First-principles data

SeS (space group No. 5) | r2SCAN+rVV10 | first-neighbor distance r(S–S) 1.97 Å | first-neighbor distance r(Se–Se) 2.26 Å
Ca$_3$(SeO$_4$)(TeO$_3$)$_2$ (space group No. 4) | r2SCAN meta-GGA | volume per atom 15.6 Å^3/atom
Sc$_2$CoNiAl intermetallic (space group No. 44) | r2SCAN meta-GGA | avg. Bader vol. (Sc) 11.3 Å³ | avg. Bader vol. (Co) 22.4 Å³ | avg. Bader vol. (Ni) 21.6 Å³ | avg. Bader vol. (Al) 12.5 Å³
CoV$_3$(PO$_4$)$_6$ (space group No. 1) | HSE06 hybrid DFT | maximum absolute site-projected moment within Co spheres 3.18 Bohr magnetons | maximum absolute site-projected moment within O spheres 0.10 Bohr magnetons
thallium bismuth fluoride Tl$_2$BiF$_5$ (space group No. 71) | r2SCAN meta-GGA | DOS effective mass m$_d$* of the conduction band 2.5 m0 | N$_C$ (300 K) 9.7e+19 per cm³ | E$_{CB2}$ − E$_{CB1}$ 0.20 eV | hole effective mass 1.2 m0 | density-of-states mass m$_d$* for holes 2.4 m0 | N$_v$ at room temperature 9.6e+19 per cm³
HfRh4Zn2Sn (space group P4/mmm) | r2SCAN meta-GGA | NN Rh–Sn separation 2.68 Å | NN Rh–Zn separation 2.68 Å | NN Hf–Rh separation 2.71 Å
indium gallium selenide InGaSe$_3$ (space group No. 36) | HSE06 hybrid DFT | calculated direct band gap 1.93 eV | calculated E$_g$ (with SOC) 1.72 eV
YHfCo$_{10}$ intermetallic (space group No. 47) | r2SCAN meta-GGA | net magnetization 1.28 μB per atom
lithium silver rhenium chloride Li$_2$AgReCl$_8$ (space group No. 10) | r2SCAN+rVV10 | DOS effective mass m$_d$* of the conduction band 1.6 m0 | N$_C$ (300 K) 5e+19 per cm³ | energy difference from the first conduction band to the next with the same spin 1.17 eV | hole effective mass 1.8 m0 | density-of-states mass m$_d$* for holes 2.0 m0 | N$_v$ at room temperature 7e+19 per cm³
molybdenum sulfide Mo$_2$S$_3$ (space group No. 11) | r2SCAN meta-GGA | μ$_{0M}$ 0.024 T | spin polarization at the Fermi level 33 %
Sr$_6$AgAu intermetallic (space group No. 163) | r2SCAN meta-GGA | avg. Bader vol. (Sr) 38.5 Å³ | avg. Bader vol. (Ag) 69.0 Å³ | avg. Bader vol. (Au) 72.4 Å³
bismuth cadmium oxide Bi$_2$CdO$_6$ (space group No. 150) | HSE06 hybrid DFT | calculated direct band gap 0.96 eV | calculated E$_g$ (with SOC) 0.93 eV | calculated minimum direct band gap with spin-orbit coupling 0.99 eV
Y$_3$ThRu$_4$ intermetallic (space group No. 166) | r2SCAN meta-GGA | optical dielectric constant (real part, 633 nm) -0.77 | imaginary permittivity ε″ at 633 nm 16
Pd2CuAl (space group Fm-3m) | r2SCAN meta-GGA | average Pd Bader charge -1.02 e | average Cu Bader charge 0.18 e | average Al Bader charge 1.86 e
TiCr$_2$Mn intermetallic (space group No. 216) | r2SCAN meta-GGA | titanium 3d occupation number per atom 3.0 | band center ε_3d − E$_F$ of occupied Ti states -1.72 eV | chromium 3d occupation number per atom 5.1 | band center ε_3d − E$_F$ of occupied Cr states -2.22 eV | manganese 3d occupation number per atom 5.8 | band center ε_3d − E$_F$ of occupied Mn states -2.32 eV
cesium protactinium uranium sulfide Cs$_2$PaU$_2$S$_6$ (space group No. 12) | r2SCAN+rVV10 | avg. Bader vol. (Cs) 37.9 Å³ | avg. Bader vol. (Pa) 20.6 Å³ | avg. Bader vol. (U) 21.3 Å³ | avg. Bader vol. (S) 32.9 Å³
FeRh$_2$Ir$_2$ intermetallic (space group No. 71) | r2SCAN meta-GGA | maximum spin moment within an atomic sphere 3.09 Bohr magnetons
BaLaIr intermetallic (space group No. 164) | r2SCAN+rVV10 | ⟨ε$_2$^inter⟩ (800–2500 nm) 21
In5GaSn (space group Imma) | r2SCAN meta-GGA | V$_{zz}$(Ga) 4.12 ×10²¹ V/m² | EFG asymmetry parameter η at the Ga site 0.87 | size of the Ga NMR quadrupolar coupling C$_Q$ 17.0 MHz | highest ν$_{NQR}$(Ga) 9.53 MHz | V$_{zz}$(Sn) 3.24 ×10²¹ V/m² | EFG asymmetry parameter η at the Sn site 0.07
Sr$_3$SbAs (space group No. 59) | r2SCAN+rVV10 | stiffness coefficient c$_{44}$ 18.9 GPa | stiffness coefficient c$_{55}$ 29.3 GPa | stiffness coefficient c$_{66}$ 22.7 GPa
La$_4$Au intermetallic (space group No. 87) | r2SCAN meta-GGA | ω$_p$ 2.90 eV | root mean square (RMS) electron velocity on the Fermi surface 3.16 ×10⁵ m/s | resistivity–mean free path product (ρλ) 20.0 ×10⁻¹⁶ Ω m² | lowest free-carrier plasma energy 2.86 eV | maximum plasma frequency 2.96 eV | ρ$_{0λ}$ along the best axis 18.8 ×10⁻¹⁶ Ω m²
rubidium lithium manganese hydride Rb$_2$LiMnH$_6$ (space group No. 164) | r2SCAN shifted to the HSE06 gap | direct absorption onset at α = 1 μm⁻¹ 2.96 eV | calculated absorption onset relative to the band gap 0.11 eV | direct absorption onset at α = 10 μm⁻¹ 5.93 eV | optical absorption coefficient for vertical transitions at a wavelength of 589 nm 0.00 per μm | η$_{max}$ of an ideal 0.5 μm thick solar cell (direct transitions only) 2.8 %
sodium lithium scandium chloride NaLiScCl$_5$ (space group No. 15) | r2SCAN+rVV10 | energy above the convex hull 38 meV/atom | E$_{coh}$ per atom 3.98 eV atom⁻¹ | mass density 2.19 g cm⁻³
Co$_2$Ni$_3$Pt$_3$ intermetallic (space group No. 71) | r2SCAN meta-GGA | ω$_p$ 5.47 eV | root mean square (RMS) electron velocity on the Fermi surface 4.12 ×10⁵ m/s | resistivity–mean free path product (ρλ) 8.30 ×10⁻¹⁶ Ω m² | lowest free-carrier plasma energy 5.08 eV | maximum plasma frequency 5.79 eV | ρ$_{0λ}$ along the best axis 7.49 ×10⁻¹⁶ Ω m²